DFT results

compound  measured  functional  hole conductivity effective mass (directional harmonic mean) [m₀]
hexagonal diamond silicon  Si (phase not stated): hole mass 0.16 m_e (smallest effective mass)  GGA-PBEsol  0.262